Relaxed structures from a DFT study of Pb on Sn's site in free-standing monolayer 1T-SnSe2

They can include metastable forms and reference structures, such as a clean host or a free molecule. Learned potentials proposed many of the starting structures, and made any amorphous part.

A slab (PbSe72Sn35, charge +2, net moment 2 μB), relaxed in HSE06:
108
Lattice="22.9362 0 0 -11.4681 19.8634 0 0 0 19" pbc="T T F"
Se 20.8 1.214 7.421
Se 11.451 17.408 7.418
Se 18.953 4.56 7.595
Se 13.426 14.133 7.59
Se 7.553 17.603 7.589
Se 17.11 1.126 7.68
Se 9.529 14.254 7.677
Se 13.336 1.1 7.82
Se 11.462 4.414 7.837
Se 15.232 4.435 7.762
Se 9.554 7.718 7.837
Se 13.372 7.719 7.804
Se 17.189 7.763 7.818
Se 7.62 10.999 7.82
Se 11.457 10.973 7.76
Se 15.318 11.003 7.816
Se 5.681 14.296 7.774
Se 3.753 17.635 7.774
Se 9.555 1.096 7.902
Se 2.217 1.281 7.935
Se 7.682 4.435 7.877
Se -1.879 7.709 7.889
Se 5.726 7.726 7.903
Se -3.816 11.038 7.896
Se -0.006 11.014 7.921
Se 3.788 10.991 7.893
Se -1.932 14.35 7.92
Se 1.87 14.321 7.873
Se -5.731 14.38 7.885
Se -0.054 17.648 7.892
Se 5.781 1.106 7.976
Se 0.1 4.257 8.016
Se 3.848 4.454 7.978
Se 1.9 7.667 7.971
Se -3.877 17.675 7.968
Se -7.731 17.822 8.011
Pb 11.34 19.79 8.779
Sn 20.767 3.424 8.98
Sn 13.349 16.272 8.974
Sn 9.492 16.511 9.111
Sn 7.577 19.827 9.113
Sn 17.134 3.315 9.258
Sn 7.614 13.219 9.327
Sn 11.438 13.181 9.254
Sn 5.694 16.529 9.278
Sn 3.788 19.847 9.328
Sn 9.614 3.321 9.446
Sn 13.379 3.309 9.384
Sn 11.478 6.626 9.4
Sn 15.276 6.628 9.365
Sn 7.683 6.666 9.447
Sn 19.078 6.677 9.374
Sn 5.733 9.938 9.444
Sn 9.555 9.932 9.382
Sn 13.378 9.915 9.363
Sn 17.198 9.929 9.43
Sn 3.799 13.228 9.415
Sn 15.321 13.183 9.37
Sn 1.888 16.539 9.415
Sn 0.005 19.859 9.443
Sn 7.696 0.02 9.528
Sn 5.874 3.392 9.488
Sn -0.013 6.61 9.527
Sn 3.865 6.655 9.531
Sn -1.914 9.932 9.474
Sn 1.897 9.925 9.5
Sn -3.823 13.239 9.472
Sn -0.011 13.235 9.479
Sn -5.75 16.546 9.522
Sn -1.924 16.543 9.498
Sn 3.939 0.156 9.638
Sn 2.106 3.333 9.641
Se 19.236 2.182 10.705
Se 11.509 15.567 10.701
Se 9.497 18.724 10.65
Se 7.678 15.478 10.805
Se 5.776 18.773 10.806
Se 15.351 2.197 10.9
Se -1.974 5.386 10.877
Se 13.403 5.516 10.947
Se 17.21 5.468 10.882
Se 11.479 8.849 10.946
Se 9.579 12.196 10.898
Se 13.341 12.171 10.878
Se -7.792 15.461 10.872
Se 3.849 15.464 10.937
Se 11.53 2.212 10.998
Se 9.595 5.539 10.994
Se -3.84 8.805 11.005
Se 15.276 8.82 10.957
Se 7.681 8.879 10.998
Se -5.764 12.137 11.003
Se -1.925 12.131 11.044
Se 1.915 12.144 11.033
Se 5.746 12.161 10.967
Se 0.006 15.449 11.033
Se 1.937 18.758 10.967
Se 7.748 2.242 11.06
Se 1.889 5.498 11.138
Se 5.817 5.588 11.061
Se -0.023 8.811 11.068
Se 3.827 8.842 11.064
Se -3.849 15.438 11.065
Se -5.762 18.75 11.135
Se -1.898 18.756 11.062
Se 4.109 2.372 11.172
Se 0.717 1.704 11.582
Se -9.626 19.623 11.579

A slab (PbSe72Sn35), relaxed in HSE06:
108
Lattice="22.9362 0 0 -11.4681 19.8634 0 0 0 19" pbc="T T F"
Se 1.98 1.143 7.913
Se 5.747 1.108 7.946
Se 9.56 1.109 7.943
Se 13.375 1.109 7.941
Se 17.189 1.108 7.94
Se 20.958 1.142 7.91
Se 0.001 4.417 7.932
Se 3.835 4.423 7.943
Se 15.286 4.416 7.949
Se 19.102 4.423 7.939
Se -1.914 7.723 7.928
Se 1.916 7.724 7.928
Se 5.741 7.724 7.94
Se 17.195 7.725 7.939
Se -3.826 11.033 7.925
Se 0 11.034 7.918
Se 3.827 11.033 7.924
Se 7.649 11.028 7.938
Se 11.469 11.031 7.949
Se 15.288 11.029 7.94
Se -5.737 14.344 7.929
Se -1.913 14.347 7.918
Se 1.913 14.347 7.918
Se 5.737 14.343 7.926
Se 9.555 14.332 7.941
Se 13.382 14.332 7.943
Se 11.469 17.578 7.913
Se -7.644 17.656 7.936
Se -3.822 17.661 7.93
Se 0 17.662 7.927
Se 3.822 17.66 7.927
Se 7.645 17.655 7.931
Se 7.649 4.414 7.952
Se 11.467 4.415 7.953
Se 9.559 7.722 7.951
Se 13.377 7.723 7.951
Pb 0.001 -0.001 9.494
Sn 3.842 0 9.505
Sn 7.654 -0.001 9.503
Sn 11.468 0 9.5
Sn 15.283 0 9.499
Sn 19.095 0 9.5
Sn -1.92 3.326 9.498
Sn 1.92 3.327 9.501
Sn 5.738 3.313 9.515
Sn 9.558 3.311 9.515
Sn 13.378 3.311 9.513
Sn 17.199 3.313 9.509
Sn -3.827 6.628 9.497
Sn 0.001 6.626 9.49
Sn 3.827 6.629 9.5
Sn 7.647 6.622 9.512
Sn 11.468 6.621 9.516
Sn 15.29 6.622 9.511
Sn -5.734 9.932 9.497
Sn -1.911 9.933 9.483
Sn 1.911 9.934 9.483
Sn 5.734 9.932 9.496
Sn 9.557 9.93 9.51
Sn 13.38 9.93 9.511
Sn -7.64 13.235 9.5
Sn -3.821 13.242 9.483
Sn 0 13.243 9.476
Sn 3.821 13.242 9.482
Sn 7.641 13.235 9.496
Sn 11.468 13.238 9.511
Sn -9.547 16.536 9.504
Sn 9.546 16.536 9.502
Sn -5.73 16.551 9.491
Sn -1.91 16.552 9.485
Sn 1.91 16.552 9.483
Sn 5.731 16.55 9.488
Se 0 8.834 11.047
Se -1.908 12.141 11.043
Se 1.909 12.141 11.043
Se -3.818 15.446 11.048
Se 0.001 15.446 11.044
Se 3.819 15.447 11.047
Se 3.824 2.209 11.072
Se 7.648 2.203 11.074
Se 11.469 2.202 11.072
Se 15.29 2.203 11.07
Se 19.112 2.209 11.066
Se 0 2.283 11.085
Se -1.914 5.532 11.057
Se 1.914 5.534 11.059
Se 5.732 5.523 11.072
Se 9.556 5.518 11.077
Se 13.38 5.517 11.076
Se 17.204 5.521 11.069
Se -3.819 8.835 11.055
Se 3.82 8.837 11.056
Se 7.641 8.831 11.069
Se 11.468 8.829 11.075
Se 15.296 8.831 11.069
Se -5.725 12.137 11.056
Se 5.726 12.138 11.054
Se 9.552 12.138 11.068
Se 13.384 12.138 11.07
Se -7.633 15.439 11.061
Se 7.632 15.438 11.058
Se 11.467 15.445 11.07
Se -9.492 18.722 11.09
Se 9.491 18.722 11.086
Se -5.719 18.753 11.063
Se -1.906 18.753 11.059
Se 1.908 18.753 11.057
Se 5.72 18.754 11.058

A slab (PbSe72Sn35, charge -1, net moment 1 μB), relaxed in r2SCAN+rVV10:
108
Lattice="22.8928 0 0 -11.4464 19.8258 0 0 0 19" pbc="T T F"
Se 5.745 1.103 7.933
Se 9.549 1.105 7.93
Se 13.345 1.106 7.93
Se 17.15 1.105 7.936
Se 2.044 1.18 7.87
Se 20.848 1.181 7.874
Se -0.001 4.418 7.912
Se 3.828 4.423 7.934
Se 7.635 4.407 7.94
Se 11.446 4.405 7.942
Se 15.258 4.408 7.941
Se 19.065 4.422 7.936
Se -1.907 7.718 7.914
Se 1.906 7.719 7.914
Se 5.732 7.716 7.93
Se 9.539 7.71 7.941
Se 13.354 7.71 7.942
Se 17.161 7.715 7.93
Se -3.818 11.012 7.914
Se 0 11.015 7.909
Se 3.818 11.012 7.915
Se 7.63 11.004 7.93
Se 11.447 11.011 7.94
Se 15.264 11.004 7.929
Se -5.714 14.315 7.911
Se -1.907 14.318 7.907
Se 1.908 14.319 7.909
Se 5.715 14.315 7.913
Se 9.531 14.3 7.934
Se 13.363 14.3 7.933
Se 11.446 17.466 7.871
Se -7.619 17.617 7.91
Se -3.807 17.618 7.911
Se 0.001 17.626 7.914
Se 3.809 17.618 7.913
Se 7.62 17.616 7.912
Sn 3.819 0 9.5
Sn 7.637 -0.001 9.501
Sn 11.447 -0.001 9.501
Sn 15.259 0 9.502
Sn 19.077 0 9.503
Sn -1.908 3.304 9.504
Sn 1.907 3.305 9.499
Sn 5.718 3.301 9.515
Sn 9.536 3.303 9.516
Sn 13.356 3.303 9.516
Sn 17.174 3.303 9.516
Sn -3.817 6.613 9.503
Sn 0 6.603 9.488
Sn 3.817 6.613 9.502
Sn 7.628 6.608 9.515
Sn 11.446 6.609 9.519
Sn 15.264 6.608 9.516
Sn -5.722 9.913 9.5
Sn -1.907 9.91 9.486
Sn 1.907 9.911 9.487
Sn 5.723 9.913 9.501
Sn 9.539 9.916 9.515
Sn 13.355 9.916 9.516
Sn -7.627 13.214 9.5
Sn -3.816 13.218 9.484
Sn 0.001 13.217 9.48
Sn 3.817 13.218 9.486
Sn 7.628 13.213 9.502
Sn 11.446 13.224 9.515
Sn -9.537 16.52 9.5
Sn -5.726 16.524 9.485
Sn -1.909 16.522 9.484
Sn 1.909 16.522 9.486
Sn 5.726 16.523 9.488
Sn 9.535 16.521 9.501
Pb -11.444 19.823 9.497
Se 3.826 2.207 11.089
Se 7.637 2.206 11.089
Se 11.446 2.198 11.087
Se 15.255 2.208 11.09
Se 19.067 2.208 11.092
Se 0.002 2.362 11.129
Se -1.915 5.526 11.07
Se 1.916 5.526 11.069
Se 5.731 5.511 11.089
Se 9.538 5.507 11.092
Se 13.354 5.507 11.092
Se 17.161 5.511 11.09
Se -3.815 8.823 11.073
Se 0 8.816 11.063
Se 3.816 8.824 11.073
Se 7.628 8.814 11.087
Se 11.447 8.812 11.091
Se 15.266 8.814 11.087
Se -5.712 12.11 11.071
Se -1.907 12.116 11.059
Se 1.907 12.117 11.06
Se 5.713 12.11 11.072
Se 9.54 12.107 11.089
Se 13.354 12.108 11.088
Se -7.617 15.404 11.067
Se -3.811 15.417 11.06
Se 0 15.419 11.059
Se 3.811 15.418 11.063
Se 7.617 15.402 11.069
Se 11.446 15.411 11.089
Se -9.4 18.646 11.128
Se 9.403 18.645 11.13
Se -5.701 18.72 11.067
Se -1.897 18.718 11.072
Se 1.899 18.719 11.072
Se 5.703 18.72 11.069

A slab (PbSe72Sn35, charge -2), relaxed in r2SCAN+rVV10:
108
Lattice="22.8928 0 0 -11.4464 19.8258 0 0 0 19" pbc="T T F"
Se 20.789 1.214 7.849
Se 5.749 1.104 7.94
Se 9.555 1.108 7.932
Se 13.336 1.108 7.93
Se 17.144 1.104 7.936
Se 2.105 1.215 7.852
Se 0.001 4.425 7.903
Se 3.831 4.426 7.939
Se 7.635 4.408 7.946
Se 11.446 4.404 7.947
Se 15.257 4.408 7.943
Se 19.063 4.427 7.936
Se -1.901 7.728 7.905
Se 1.902 7.728 7.906
Se 5.738 7.721 7.932
Se 9.536 7.711 7.948
Se 13.356 7.712 7.947
Se 17.155 7.722 7.93
Se -3.819 11.013 7.911
Se 0 11.015 7.905
Se 3.819 11.012 7.911
Se 7.628 10.996 7.931
Se 11.446 11.009 7.946
Se 15.265 10.997 7.932
Se -5.705 14.316 7.907
Se -1.908 14.319 7.906
Se 1.907 14.318 7.905
Se 5.705 14.315 7.905
Se 9.529 14.295 7.938
Se 13.365 14.295 7.939
Se 11.447 17.396 7.85
Se -7.615 17.614 7.906
Se -3.803 17.609 7.908
Se 0 17.626 7.911
Se 3.803 17.608 7.904
Se 7.616 17.613 7.902
Pb 0 -0.001 9.5
Sn 3.804 0 9.502
Sn 7.633 0 9.501
Sn 11.446 0 9.5
Sn 15.26 0 9.498
Sn 19.089 0 9.497
Sn -1.902 3.294 9.497
Sn 1.901 3.294 9.5
Sn 5.712 3.297 9.523
Sn 9.534 3.302 9.522
Sn 13.359 3.302 9.519
Sn 17.181 3.298 9.519
Sn -3.816 6.611 9.498
Sn 0 6.596 9.479
Sn 3.817 6.611 9.5
Sn 7.627 6.606 9.522
Sn 11.447 6.609 9.524
Sn 15.266 6.606 9.519
Sn -5.723 9.913 9.5
Sn -1.908 9.908 9.48
Sn 1.908 9.908 9.48
Sn 5.723 9.913 9.501
Sn 9.539 9.918 9.521
Sn 13.354 9.918 9.521
Sn -7.63 13.216 9.501
Sn -3.82 13.22 9.481
Sn 0 13.217 9.477
Sn 3.82 13.22 9.48
Sn 7.63 13.216 9.499
Sn 11.447 13.231 9.522
Sn -9.544 16.531 9.501
Sn -5.734 16.528 9.481
Sn -1.912 16.524 9.482
Sn 1.912 16.524 9.479
Sn 5.734 16.528 9.478
Sn 9.544 16.532 9.499
Se 3.83 2.211 11.098
Se 7.643 2.217 11.095
Se 11.447 2.2 11.089
Se 15.25 2.217 11.092
Se 19.063 2.211 11.093
Se -0.001 2.433 11.148
Se -1.919 5.53 11.059
Se 1.919 5.531 11.061
Se 5.741 5.511 11.095
Se 9.539 5.507 11.096
Se 13.355 5.507 11.095
Se 17.152 5.51 11.092
Se -3.819 8.829 11.068
Se 0 8.816 11.055
Se 3.818 8.83 11.069
Se 7.628 8.814 11.091
Se 11.447 8.811 11.096
Se 15.265 8.813 11.089
Se -5.709 12.104 11.07
Se -1.91 12.114 11.054
Se 1.911 12.114 11.053
Se 5.709 12.104 11.069
Se 9.545 12.099 11.094
Se 13.348 12.098 11.095
Se -7.617 15.399 11.063
Se -3.811 15.418 11.057
Se 0.001 15.423 11.054
Se 3.812 15.418 11.055
Se 7.616 15.399 11.06
Se 11.446 15.404 11.096
Se 9.338 18.61 11.149
Se -5.697 18.723 11.063
Se -1.89 18.718 11.07
Se 1.891 18.718 11.068
Se 5.698 18.723 11.059
Se -9.34 18.61 11.151

A slab (PbSe72Sn35, charge -2, net moment 2 μB), relaxed in r2SCAN+rVV10:
108
Lattice="22.8928 0 0 -11.4464 19.8258 0 0 0 19" pbc="T T F"
Se 5.751 1.101 7.93
Se 9.542 1.108 7.927
Se 13.354 1.101 7.927
Se 17.146 1.104 7.933
Se 2.035 1.182 7.869
Se 20.857 1.175 7.871
Se 0.004 4.413 7.909
Se 3.823 4.428 7.931
Se 7.642 4.402 7.932
Se 11.442 4.407 7.935
Se 15.265 4.401 7.933
Se 19.063 4.423 7.932
Se -1.913 7.724 7.914
Se 1.915 7.718 7.912
Se 5.724 7.722 7.927
Se 9.548 7.706 7.932
Se 13.348 7.713 7.935
Se 17.17 7.713 7.926
Se -3.811 11.007 7.916
Se -0.006 11.02 7.916
Se 3.824 11.007 7.916
Se 7.622 11.007 7.929
Se 11.453 11.003 7.934
Se 15.259 11.007 7.928
Se -5.721 14.318 7.915
Se -1.897 14.314 7.914
Se 1.898 14.321 7.916
Se 5.722 14.31 7.913
Se 9.522 14.3 7.933
Se 13.368 14.296 7.931
Se 11.44 17.47 7.872
Se -7.617 17.613 7.911
Se -3.812 17.619 7.915
Se 0.007 17.618 7.917
Se 3.802 17.618 7.916
Se 7.625 17.612 7.911
Pb 0.001 -0.002 9.503
Sn 3.817 0.002 9.498
Sn 7.636 0 9.501
Sn 11.447 -0.001 9.502
Sn 15.257 -0.002 9.502
Sn -1.906 3.305 9.5
Sn 1.908 3.308 9.497
Sn 5.72 3.305 9.511
Sn 9.537 3.303 9.511
Sn 13.356 3.303 9.512
Sn 17.173 3.302 9.513
Sn -3.817 6.613 9.501
Sn 0.002 6.607 9.488
Sn 3.819 6.615 9.501
Sn 7.63 6.608 9.511
Sn 11.446 6.608 9.511
Sn 15.264 6.607 9.512
Sn -5.723 9.912 9.501
Sn -1.907 9.912 9.491
Sn 1.908 9.912 9.491
Sn 5.723 9.912 9.502
Sn 9.538 9.913 9.512
Sn 13.354 9.913 9.512
Sn -7.628 13.212 9.502
Sn -3.816 13.218 9.491
Sn 0 13.216 9.492
Sn 3.816 13.216 9.492
Sn 7.627 13.21 9.503
Sn 11.444 13.218 9.514
Sn -5.726 16.524 9.489
Sn -1.909 16.521 9.491
Sn 1.909 16.52 9.493
Sn 5.725 16.52 9.49
Sn 9.536 16.517 9.499
Sn 13.353 16.517 9.5
Sn 7.631 19.824 9.502
Se 3.82 2.212 11.088
Se 7.643 2.206 11.086
Se 11.44 2.205 11.087
Se 15.26 2.205 11.087
Se 19.065 2.211 11.089
Se 0.007 2.359 11.129
Se -1.921 5.527 11.07
Se 1.924 5.522 11.068
Se 5.724 5.514 11.089
Se 9.548 5.503 11.087
Se 13.344 5.51 11.089
Se 17.168 5.507 11.087
Se -3.812 8.818 11.075
Se -0.007 8.821 11.07
Se 3.823 8.818 11.075
Se 7.622 8.818 11.088
Se 11.452 8.805 11.088
Se 15.258 8.818 11.087
Se -5.723 12.112 11.077
Se -1.901 12.112 11.069
Se 1.898 12.119 11.071
Se 5.722 12.103 11.077
Se 9.531 12.108 11.091
Se 13.36 12.102 11.088
Se -7.617 15.403 11.069
Se -3.819 15.424 11.069
Se 0.004 15.417 11.068
Se 3.805 15.423 11.071
Se 7.624 15.398 11.07
Se 11.442 15.412 11.09
Se -9.408 18.648 11.131
Se 9.408 18.641 11.131
Se -5.7 18.72 11.068
Se -1.907 18.723 11.077
Se 1.905 18.716 11.076
Se 5.697 18.723 11.071

A slab (PbSe72Sn35, charge +2), relaxed in HSE06:
108
Lattice="22.9362 0 0 -11.4681 19.8634 0 0 0 19" pbc="T T F"
Se 20.849 1.236 7.528
Se 11.524 17.527 7.608
Se 18.961 4.565 7.703
Se 13.429 14.193 7.743
Se 7.587 17.623 7.675
Se 17.117 1.139 7.759
Se 9.554 14.274 7.761
Se 13.331 1.104 7.9
Se 11.449 4.415 7.921
Se 15.23 4.443 7.851
Se 9.547 7.715 7.92
Se 13.37 7.728 7.898
Se 17.191 7.773 7.927
Se 7.623 11.002 7.897
Se 11.465 10.99 7.859
Se 15.318 11.024 7.934
Se 5.697 14.303 7.854
Se 3.769 17.645 7.856
Se 9.525 1.091 7.998
Se 2.136 1.177 7.996
Se 7.655 4.417 7.975
Se -1.876 7.705 8.007
Se 5.709 7.708 7.992
Se -3.812 11.039 8.015
Se -0.004 11.012 8.026
Se 3.789 10.993 7.979
Se -1.928 14.348 8.028
Se 1.877 14.323 7.962
Se -5.729 14.382 8.02
Se -0.046 17.647 7.98
Se 5.708 1.086 8.108
Se 0.104 4.251 8.13
Se 3.816 4.409 8.08
Se 1.898 7.662 8.071
Se -3.868 17.672 8.077
Se -7.683 17.797 8.137
Pb 22.81 0.042 8.92
Sn 20.774 3.457 9.114
Sn 13.384 16.317 9.18
Sn 9.519 16.517 9.199
Sn 7.575 19.841 9.194
Sn 17.132 3.326 9.347
Sn 7.624 13.227 9.403
Sn 11.45 13.196 9.364
Sn 5.706 16.534 9.357
Sn 3.789 19.852 9.406
Sn 9.596 3.316 9.534
Sn 13.369 3.312 9.463
Sn 11.468 6.627 9.483
Sn 15.27 6.634 9.461
Sn -3.861 6.69 9.489
Sn 7.67 6.655 9.529
Sn -5.74 9.939 9.544
Sn 5.731 9.932 9.524
Sn 9.553 9.933 9.461
Sn 13.376 9.921 9.465
Sn -7.614 13.196 9.506
Sn 3.807 13.23 9.5
Sn 1.896 16.542 9.5
Sn -0.002 19.86 9.526
Sn 7.674 0.01 9.641
Sn 5.843 3.367 9.598
Sn -0.002 6.606 9.644
Sn 3.849 6.633 9.631
Sn -1.907 9.934 9.589
Sn 1.904 9.923 9.599
Sn -3.815 13.241 9.593
Sn -0.003 13.237 9.579
Sn -1.914 16.547 9.6
Sn -5.734 16.551 9.655
Sn 3.892 0.103 9.818
Sn 2.088 3.285 9.767
Se 9.59 18.778 10.685
Se 19.233 2.178 10.797
Se 11.488 15.557 10.828
Se 7.688 15.499 10.885
Se 5.795 18.776 10.887
Se 15.351 2.194 10.978
Se -1.98 5.399 11.002
Se 13.395 5.515 11.032
Se 17.204 5.469 10.981
Se 11.47 8.849 11.033
Se 5.756 12.169 11.043
Se 9.57 12.202 10.98
Se 13.34 12.169 10.996
Se -7.77 15.464 11.039
Se 3.863 15.471 11.016
Se 1.95 18.763 11.046
Se 11.526 2.212 11.078
Se 9.587 5.538 11.078
Se -3.841 8.811 11.121
Se 15.27 8.819 11.06
Se 7.678 8.878 11.075
Se -5.758 12.137 11.127
Se 1.927 12.149 11.126
Se 0.023 15.453 11.127
Se 7.738 2.238 11.16
Se 1.895 5.491 11.238
Se 5.807 5.582 11.152
Se -0.015 8.813 11.177
Se 3.834 8.843 11.153
Se -1.911 12.132 11.156
Se -3.827 15.435 11.183
Se -1.878 18.759 11.157
Se 0.547 1.57 11.31
Se 4.074 2.354 11.293
Se -5.716 18.744 11.266
Se -9.651 19.448 11.472

A slab (PbSe72Sn35, charge +1, net moment 1 μB), relaxed in HSE06:
108
Lattice="22.9362 0 0 -11.4681 19.8634 0 0 0 19" pbc="T T F"
Se 9.555 1.105 7.944
Se 13.372 1.106 7.932
Se 17.19 1.119 7.931
Se 1.992 1.174 7.935
Se 20.963 1.171 7.92
Se 11.464 4.403 7.931
Se 15.297 4.409 7.94
Se 9.546 7.711 7.917
Se 13.386 7.713 7.912
Se 17.218 7.72 7.947
Se 7.629 11.017 7.906
Se 11.468 11.022 7.888
Se 15.308 11.022 7.909
Se -5.72 14.342 7.924
Se 1.903 14.341 7.948
Se 5.722 14.338 7.908
Se 9.549 14.327 7.874
Se 13.392 14.331 7.884
Se 11.475 17.607 7.867
Se -7.633 17.675 7.92
Se -3.816 17.664 7.942
Se -0.003 17.658 7.943
Se 3.812 17.663 7.923
Se 7.638 17.671 7.895
Se 5.744 1.119 7.958
Se 0.006 4.423 8
Se 3.823 4.419 7.989
Se 7.633 4.406 7.957
Se 19.117 4.423 7.972
Se -1.904 7.725 7.988
Se 1.907 7.722 7.992
Se 5.719 7.714 7.955
Se -3.807 11.032 7.956
Se 0 11.033 7.977
Se 3.809 11.027 7.953
Se -1.905 14.343 7.955
Sn 11.469 13.229 9.441
Sn 9.551 16.526 9.425
Sn 13.389 16.525 9.444
Pb 0.001 0 9.495
Sn 11.468 0 9.505
Sn 15.279 0.002 9.493
Sn 19.091 0.002 9.484
Sn 9.559 3.31 9.512
Sn 13.378 3.311 9.502
Sn 17.198 3.317 9.526
Sn -3.825 6.635 9.542
Sn 7.645 6.624 9.507
Sn 11.469 6.621 9.474
Sn 15.291 6.624 9.493
Sn -5.734 9.932 9.503
Sn -1.912 9.935 9.548
Sn 1.911 9.935 9.546
Sn 5.734 9.932 9.503
Sn 9.558 9.928 9.461
Sn 13.38 9.928 9.458
Sn -3.823 13.239 9.514
Sn 0 13.242 9.536
Sn 3.823 13.239 9.502
Sn 7.646 13.228 9.452
Sn 15.293 13.229 9.464
Sn -5.73 16.546 9.481
Sn 5.732 16.548 9.455
Sn -1.91 16.552 9.509
Sn 1.909 16.553 9.499
Sn -7.623 19.861 9.521
Sn -3.811 19.861 9.516
Sn -1.92 3.338 9.56
Sn 1.917 3.338 9.579
Sn 5.736 3.315 9.553
Sn -0.001 6.634 9.565
Sn 3.822 6.635 9.554
Se 11.468 8.831 11.03
Se 9.561 12.142 11.015
Se 13.372 12.138 11.018
Se -7.65 15.44 11.033
Se 7.647 15.444 11.017
Se 11.462 15.441 11.004
Se 5.727 18.744 11.05
Se 3.828 2.192 11.11
Se 7.655 2.2 11.087
Se 11.472 2.205 11.068
Se 15.285 2.199 11.067
Se 19.103 2.188 11.085
Se -0.007 2.251 11.133
Se -1.923 5.532 11.121
Se 1.919 5.536 11.132
Se 5.746 5.526 11.099
Se 9.565 5.522 11.062
Se 13.374 5.521 11.054
Se 17.189 5.521 11.083
Se -3.84 8.84 11.097
Se 0 8.841 11.119
Se 3.839 8.846 11.101
Se 7.659 8.837 11.055
Se 15.275 8.832 11.05
Se -5.75 12.143 11.059
Se -1.919 12.149 11.096
Se 5.751 12.149 11.052
Se 1.923 12.152 11.092
Se -3.83 15.454 11.068
Se 0.004 15.459 11.079
Se 3.836 15.457 11.052
Se -9.499 18.694 11.08
Se -5.723 18.743 11.076
Se 9.481 18.691 11.065
Se -1.905 18.757 11.078
Se 1.914 18.758 11.067

A slab (PbSe72Sn35, charge +1, net moment 1 μB), relaxed in HSE06:
108
Lattice="22.9362 0 0 -11.4681 19.8634 0 0 0 19" pbc="T T F"
Se 20.8 1.242 7.566
Se 11.472 17.397 7.558
Se 13.437 14.136 7.75
Se 7.557 17.61 7.694
Se 17.106 1.131 7.816
Se 18.959 4.569 7.761
Se 9.532 14.253 7.804
Se 15.237 4.437 7.923
Se 7.623 10.994 7.948
Se 11.462 10.977 7.912
Se 5.679 14.297 7.885
Se 3.749 17.638 7.891
Se 13.332 1.107 7.961
Se 2.258 1.305 7.976
Se 7.676 4.431 8.034
Se 11.461 4.416 7.994
Se -1.884 7.713 8.038
Se 5.725 7.72 8.043
Se 9.555 7.716 7.988
Se 13.375 7.721 7.966
Se 17.191 7.765 7.983
Se -3.819 11.038 8.05
Se 3.789 10.993 8.015
Se 15.322 11.004 7.978
Se 1.865 14.322 7.994
Se -5.729 14.378 8.034
Se -0.055 17.651 8.022
Se 5.773 1.101 8.13
Se 9.549 1.099 8.051
Se 0.102 4.285 8.137
Se 3.839 4.449 8.127
Se 1.903 7.68 8.096
Se -0.01 11.017 8.054
Se -1.933 14.35 8.056
Se -3.867 17.675 8.101
Se -7.708 17.814 8.136
Pb 11.426 19.839 8.988
Sn 20.789 3.405 9.123
Sn 13.342 16.302 9.113
Sn 9.512 16.535 9.219
Sn 7.606 19.837 9.227
Sn 17.149 3.309 9.416
Sn 7.619 13.229 9.44
Sn 11.439 13.198 9.402
Sn 5.707 16.539 9.382
Sn 13.381 3.308 9.535
Sn 15.281 6.627 9.528
Sn -3.849 6.664 9.533
Sn 9.554 9.936 9.523
Sn 13.379 9.922 9.521
Sn -7.621 13.199 9.526
Sn 3.804 13.232 9.529
Sn 1.892 16.543 9.534
Sn 3.796 19.849 9.453
Sn 9.604 3.317 9.6
Sn 5.85 3.38 9.638
Sn 11.476 6.627 9.555
Sn 7.674 6.661 9.594
Sn -1.91 9.929 9.617
Sn 1.899 9.921 9.624
Sn 5.731 9.935 9.568
Sn 17.199 9.93 9.589
Sn -3.826 13.247 9.616
Sn -0.011 13.237 9.607
Sn -1.929 16.549 9.629
Sn 0 19.861 9.58
Sn 7.672 0.021 9.677
Sn -0.001 6.594 9.655
Sn 3.853 6.637 9.671
Sn -5.76 16.567 9.655
Sn 3.879 0.16 9.792
Sn 2.075 3.284 9.79
Se 19.216 2.186 10.846
Se 11.502 15.551 10.835
Se 9.494 18.723 10.758
Se 7.679 15.482 10.908
Se 5.779 18.771 10.915
Se 15.347 2.192 11.043
Se -1.959 5.377 11.024
Se 17.208 5.47 11.042
Se 9.572 12.198 11.029
Se 13.339 12.171 11.032
Se -7.793 15.475 11.017
Se 3.856 15.467 11.045
Se 11.531 2.21 11.143
Se 9.594 5.543 11.144
Se 13.401 5.516 11.102
Se 15.275 8.823 11.116
Se 7.679 8.886 11.133
Se 11.475 8.853 11.095
Se 5.747 12.166 11.079
Se 1.94 18.757 11.09
Se 7.749 2.246 11.209
Se 5.819 5.593 11.206
Se -3.834 8.805 11.157
Se -0.017 8.811 11.197
Se 3.83 8.848 11.188
Se -5.762 12.142 11.154
Se -1.921 12.135 11.18
Se 1.92 12.148 11.152
Se -3.85 15.444 11.198
Se 0.011 15.452 11.155
Se -1.894 18.757 11.196
Se 4.1 2.37 11.317
Se 1.9 5.506 11.259
Se -5.756 18.757 11.261
Se 0.587 1.71 11.442
Se -9.699 19.525 11.442
